We ran PBEsol on neutral O at an interstitial site (Oᵢ) in CdZn₅S₅Se [R3] (relative to the pure elements, supercell of 24 atoms) and found that its defect formation enthalpy ΔH_f is -0.07 eV.

When W substituting for Cd (WCd) in wurtz-stannite Ag₂CdSiS₄ (1-in-4 replacement) is calculated with PBEsol, the cell spin magnetic moment is 1.926 μB and the maximum atom-resolved spin moment is 0.785 μB.

We ran HSE06 on the (112̄0) face of niobium vanadium tungsten carbide (Nb₂VWC₃) [R3m] (thickness t = 4.6 Å) and found that its work function φ is 3.73 eV.

When a two-dimensional (2D) nanosheet of CaSb₂F₁₂ [C2] (layer count 1) is calculated with LDA, the valence band maximum below the vacuum level is 10.97 eV.

When a neutral Co-on-Al antisite (site 2 of 2) in TiCo4Al3 [I4/mmm] (32-atom cell) is calculated with PBEsol (remark: doubtful: the cells may be in different spin or electronic states, so their differences needn't come from the stated change), the spin polarization P close to the Fermi level is -12.71 % and the cell spin magnetic moment is 3.044 μB.

When the (100) face of sodium lithium telluride (NaLiTe) [P4/nmm] (thickness t = 9.0 Å) is calculated with WC (remark: doubtful: it includes the strain energy of another functional's geometry), the surface energy σ is 0.41 J m-2.

When the Au-Al compound AuAl [P6₃/mcm] is calculated with vdW-DF2, the average DOS within approximately ±0.4 eV of the Fermi level is 0.216 states/eV per atom.

When hafnium zirconium titanium silicide (HfZr₂TiSi₈) [Amm2] is calculated with rMS-RPBEl, the average DOS within approximately ±0.4 eV of the Fermi level is 0.265 states/eV per atom.

When the (100) surface of TbOCl [P4/nmm] (3.9 Å film) is calculated with PBEsol, the mean nearest-neighbour distance is 2.377 Å, the vertical distance between the film's topmost and bottommost nuclei is 2.935 Å and the closest atom–atom distance is 2.152 Å.

When Pb₆S₅Te(110) surface [P2/m] (thickness t = 3.7 Å) is calculated with r2SCAN+rVV10, the calculated smallest valence-to-conduction band gap at the same k-point is 0.817 eV.

When a (100) film of Co3PtNi2 (about 11 Å thick (on the ordered crystal's own axes), with Fe for the outermost Ni) is calculated with r2SCAN, the net magnetization is 1.49 Bohr magnetons per atom.

When F substituting for O (FO) in titanium copper oxide (Ti₃Cu₃O) [Fd3̄m] (1-in-4 replacement) is calculated with r2SCAN, the ΔE_sub is 2.28 eV.